DFT-HSE06 gives In on Hf's site near the interface of amorphous HfO2 on amorphous InGa3Zn2O8 (1.4 Å into the amorphous HfO2 from interface 2, at a site bonded to 6 O) (remark: one site in one model; involves a charge at which the stack's own anions bond to each other; not converged with the cell's size; this method missed its lab check; includes rebonding) a mass-weighted displacement ΔQ between the charge states (+1/-1) of 9.9 amu^½ Å. rev-vdW-DF2 gives the band of the wag of NH2 bonded to Ga and Hf (one mode per cell) at the reacting site after the step N-H* + HfCl4 → N-HfCl3* + HCl on (101̄0) surface of GaN with one NH₂ group bonded to each outermost gallium and one hydrogen atom to each outermost nitrogen (1.0 nm² supercell) (remark: the product may have lower forms) a harmonic wavenumber of 894 cm-1. DFT-r2SCAN predicts that a Ga atom (bonded to 6 O; 3.05 Å from the defect) at an O vacancy holding one H (charge +1; as H on metal; the missing O was bonded to 3 Ga; nearest metals Ga at 1.9 Å, Ga at 2.1 Å, Ga at 2.1 Å, Ga at 3.0 Å and Ga at 3.2 Å) in a-Ga₂O₃ (remark: such values missed their lab check; a learned potential made the glass) has a quadrupole coupling C_Q of ⁷¹Ga of 13.4 MHz and a field-gradient asymmetry η of 0.27. optB88-vdW on rev-vdW-DF2 geometries gives an ordered monolayer of the thiol C11H25NS (R-SH → RS* + H*, R = 11-aminoundecyl, H* on a surface anion) on clean rutile TiO₂ (110) surface (5.23 × 10¹⁴ molecules/cm², 2 per cell) (remark: this kind of calculation missed its lab check; sensitive to the slab's thickness; such changes were mostly too negative; not every molecule is bonded to the surface; protons moved, so the layer isn't quite the equation's product) a change in work function on coating (the step in the vacuum level, with no band bending) of -0.37 eV. r2SCAN+rVV10//rev-vdW-DF2 gives Si₂Cl₆* → SiCl₂SiCl₃* + Cl* on the Si-terminated C54 TiSi₂(111) surface with 8.8 Cl/nm² preadsorbed (1.36 nm² surface supercell) (remark: the same calculation in rev-vdW-DF2 missed its lab check on clean surfaces' barriers; the layer has a lower arrangement that the search missed; the surface itself rearranges; counts from the reactant's rearranged layer; the search may have missed a lower arrangement of the layer; may include a further rebuilding of the surface; it binds differently on the clean surface) an energy of the transition state less that on the clean surface, both relative to the gas of 1.62 eV. DFT-r2SCAN predicts that Ge-substituted GaP (F-43m, 1.56% Ge occupancy on the P site, 3.9×10²⁰ cm⁻³) (host at its undoped r2SCAN lattice constants, with an ordered array of neutral impurities) (remark: the same calculation in HSE06 missed its lab check) has a change from spin-orbit coupling in the optical effective mass (undoped host with as many holes in rigid bands) of 7 %. r2SCAN+rVV10//rev-vdW-DF2 predicts that the reaction cyclo[CH2CH2CH2CHCH]* → cyclo[CH2CH2CHCHCH]* + H* on Si-terminated ZrSi2(021) (axes c < a < b) (remark: the same calculation in rev-vdW-DF2 missed its lab check) has an activation barrier from the adsorbed reactant of 1.21 eV and an energy of the transition state relative to the gas-phase reactant of -0.29 eV. rev-vdW-DF2 gives AlI3 adsorbed on Al/Ni-terminated NiAl(110) precovered with 3.7 (Cp) per nm² (1.64 nm² cell) (remark: this method missed its lab check on clean surfaces; an adsorbed state may be short-lived; it may split as it lands) an adsorption energy (negative if bound) of -1.46 eV. r2SCAN+rVV10 gives the etch step (*Ge)2GeF2 + H2O(g) → (*Ge)GeF2(OH) + *GeH (H2O breaking the Ge-Ge back bond; once the site has reacted with 1 F2) on Ge(111):F (1 F per top Ge) (1.25 nm² supercell) (remark: an adsorbed atom starts beneath the surface) a zero-point correction to the activation barrier (from the adsorbed state) of -0.17 eV, a zero-point correction to the transition-state energy (relative to the separated reactants) of -0.06 eV, a zero-point correction to the adsorption energy before reaction of 0.11 eV and a zero-point correction to the reaction energy (from the separated reactants to the product) of 0.01 eV. r2SCAN+rVV10 gives Cs single atom + V_Se(top) in free-standing GaSe monolayer (adsorption geometry, approach from the underside) a Bader charge of Cs of 0.89 e, a Hirshfeld moment of Cs of 0.00 μB, a net spin moment of 1 μB and a shortest Cs-Se distance of 3.54 Å. DFT-PBEsol predicts that a 4-atom Pd cluster on monolayer 1T-SnS2 (lowest form found, unreacted with the surface) (remark: the same calculation in r2SCAN+rVV10 missed its lab check; rests on an intact structure that is metastable against reacting with the surface; the flat form isn't level) has a binding energy per atom against isolated adatoms (positive if bound) of -0.28 eV, an energy to detach one atom as an isolated adatom of -0.25 eV, an energy per atom relative to the bulk metal of 0.84 eV, a binding energy per atom against free atoms (positive if bound) of 3.60 eV and an energy to split into adsorbed clusters of 2 and 2 atoms of 0.17 eV. DFT-r2SCAN predicts that an O atom (bonded to 2 Ga and 1 Zn; 3.35 Å from the defect) at interstitial H (charge +1; as a hydroxyl; nearest metals Ga at 2.4 Å, Zn at 2.5 Å, Ga at 2.6 Å, Zn at 3.1 Å and Zn at 3.1 Å) in a-Ga-Zn-O (cation ratio Ga:Zn = 1:1) (remark: such values missed their lab check; a learned potential made the glass; includes a lasting rearrangement of the glass) has a quadrupole coupling C_Q of ¹⁷O of 4.80 MHz and a field-gradient asymmetry η of 0.32. transition-state theory on r2SCAN+rVV10 predicts that the reaction H2(g) + Cl* → H* + HCl(g) (exchange with a surface group; the two bonds swap partners) at a surface Si atom on otherwise H-covered 3C-SiC(001)-2×1 (a neighbouring Si bears H, 1.52 nm² cell) (remark: not checked against measurements) has a log10 of the rate of crossing the barrier in s⁻¹ (from the gas at 1 Torr, per free site, 1100 °C) of -3.6, a log10 of the rate of crossing the barrier in s⁻¹ (from the gas at 1 Torr, per free site, 1350 °C) of -2.4 and a log10 of the rate of crossing the barrier in s⁻¹ (from the gas at 1 Torr, per free site, 1600 °C) of -1.4. r2SCAN+rVV10//rev-vdW-DF2 gives the reaction Rh(MeCp)(chd)* + O* → Rh(chd)* + cyclo[C(CH3)(O)CHCHCHCH]* on Rh(211) precovered with 7.9 O per nm² (1.78 nm² cell, chd: 1,3-cyclohexadiene) (remark: the same calculation in rev-vdW-DF2 missed its lab check on clean surfaces' barriers; the layer rearranges into a higher form than its reference, and a lower one may exist; an adsorbate's ring lies on the surface, and has nearly left its metal; the barrier may be too high, as the path starts above the reactants' lowest state; the barrier may be too low, as DFT didn't follow the whole path; DFT didn't follow the whole path; the slab's lower magnetic state isn't used) an activation barrier from the separately adsorbed reactants of 2.06 eV. r2SCAN+rVV10 gives tetragonal (P42/nmc) HfO2 with La on 12.5% of the cation sites and compensating vacancies on 3.12% of the O sites, with the dopants filling adjacent cation planes in turn, normal to the polar phase's b axis (stress-free, Hf28La4O62 cell) (remark: not checked against measurements; the tetragonal cell is distorted, and is tetragonal only on average) a shortest edge of the pseudocubic cell of 5.131 Å, a middle edge of the pseudocubic cell of 5.155 Å and a longest edge of the pseudocubic cell of 5.162 Å. r2SCAN+rVV10//rev-vdW-DF2 predicts that the dissociation of adsorbed CCHCO into adsorbed CCHC and O on Ir(100) (remark: not checked against measurements) has a reaction energy (each species adsorbed separately) of 0.62 eV. LAK on r2SCAN geometries predicts that an O atom (bonded to 1 In and 2 Ga; 3.57 Å from the defect) at interstitial H (charge +1; as a hydroxyl; nearest metals In at 2.3 Å, In at 2.6 Å, In at 2.7 Å, In at 2.7 Å and Ga at 3.0 Å) in a-In-Ga-O (cation ratio In:Ga = 2:1) (remark: such values missed their lab check; a learned potential made the glass) has a quadrupole coupling C_Q of ¹⁷O of 4.44 MHz. G0W0@ωB97X-D3(BJ)//ωB97X-D3(BJ) gives gaseous MoFCl2 (name: dichlorofluoromolybdenum) (remark: not checked against measurements) a binding energy of occupied level 7 (counted from the highest, with levels of like energy grouped) of 13.3 eV, a binding energy of occupied level 8 (counted from the highest, with levels of like energy grouped) of 13.5 eV, a binding energy of occupied level 9 (counted from the highest, with levels of like energy grouped) of 13.9 eV, a binding energy of occupied level 10 (counted from the highest, with levels of like energy grouped) of 14.2 eV, a binding energy of occupied level 11 (counted from the highest, with levels of like energy grouped) of 15.2 eV and a binding energy of occupied level 12 (counted from the highest, with levels of like energy grouped) of 15.6 eV. DFT-PBEsol gives monoclinic (P21/c) HfO2 with Al on 6.25% of the cation sites and Mo on 3.12% of the cation sites (stress-free, one quasi-random Hf29Al2MoO64 cell) (remark: not checked against measurements) a mean optical permittivity of 5.04. ωB97M-V//ωB97X-D3(BJ) gives the product complex of the gas-phase protolysis Ru(dmpd)2 + N2H4 → Ru(NH2NH)(dmpd) + Hdmpd (singlet; Hdmpd: 2,4-dimethyl-1,3-pentadiene, dmpd: 2,4-dimethylpentadienyl) (remark: not checked against measurements) an enthalpy at 298 K relative to the separated reactants of 62.2 kJ/mol. TASK predicts that an O vacancy near the interface of monoclinic HfO₂ with its (001) face on amorphous SiO₂ (0.7 Å from interface 1 in m-HfO₂) (remark: one site in one model; a metastable level in HSE06; the defect moves or rebonds away from this site; its rebonding leaves an atom further out short of a bond; the same calculation in HSE06 missed its lab check) has a transition level above valence band of monoclinic HfO2 (+1/0) of 3.98 eV. LAK on r2SCAN geometries predicts that an O atom (bonded to 4 Zn; 3.29 Å from the defect) at interstitial H (charge +1; as a hydroxyl; nearest metals Zn at 2.6 Å, Zn at 2.6 Å, Zn at 2.7 Å, Zn at 3.1 Å and Ga at 3.4 Å) in a-Ga-Zn-O (cation ratio Ga:Zn = 1:5) (remark: such values missed their lab check; a learned potential made the glass; includes a lasting rearrangement of the glass) has a quadrupole coupling C_Q of ¹⁷O of 1.22 MHz. r2SCAN+rVV10//rev-vdW-DF2 predicts that the transfer of one hydrogen atom from CH₃OH* to the surface, leaving CH₃O*, on Mo(110) initially covered with 2.3 EtCp groups/nm² (1.75 nm² surface supercell) (remark: not checked against measurements) has a reaction energy (each species adsorbed separately) of -1.75 eV. DFT-r2SCAN gives vacant O site near the boundary between non-crystalline HfO₂ and non-crystalline In₂O₃ (distance to interface 1 = 3.7 Å, in a-In₂O₃, In coordination number 3) (remark: one site in one model; a metastable level in HSE06; the glass itself may hold the carrier; the same calculation in HSE06 missed its lab check) a transition level above valence band of amorphous In2O3 (+1/0) of 0.92 eV.